Simulation summary

Compound, Space group, Theory, Result
MnSe2O5, "Pbcn, No. 60", r²SCAN+U, stiffness coefficient c11 94.1 GPa; stiffness coefficient c12 38.9 GPa; stiffness coefficient c13 49.4 GPa; stiffness coefficient c22 107 GPa; stiffness coefficient c23 40.9 GPa; stiffness coefficient c33 72.5 GPa
BaAg2AlF8, "P-1, No. 2", DFT-r2SCAN, stiffness coefficient c24 15.0 GPa; stiffness coefficient c25 1.1 GPa; stiffness coefficient c26 -11.1 GPa; stiffness coefficient c34 16.5 GPa; stiffness coefficient c35 -1.0 GPa; stiffness coefficient c36 -4.1 GPa
C34H32N4O8Zn2, "P-1, No. 2", r²SCAN+rVV10, stiffness coefficient c24 3.7 GPa; stiffness coefficient c25 -0.2 GPa; stiffness coefficient c26 -0.7 GPa; stiffness coefficient c34 1.8 GPa; stiffness coefficient c35 7.4 GPa; stiffness coefficient c36 3.6 GPa
SrRh4In2Ge4, I-42m, DFT-r2SCAN, stiffness coefficient c11 220 GPa; stiffness coefficient c12 52.7 GPa; stiffness coefficient c13 93.0 GPa; stiffness coefficient c33 209 GPa; stiffness coefficient c44 75.7 GPa; stiffness coefficient c66 53.5 GPa